A neutral Al atom on Ga's site in clean GaP(110) (1.25 nm² cell) was studied in r2SCAN+rVV10, where its ⟨d(Al–host)⟩ for the bonds of Al in the top atomic layer equals 2.32 Å, its average Al–host bond length for Al in the second atomic layer equals 2.37 Å, its average Al–host bond length for Al in the third atomic layer equals 2.36 Å, its mean Al-host bond length in the third subsurface layer equals 2.36 Å and its mean distance from aluminum in the sixth atomic layer to its bonded host neighbours equals 2.36 Å.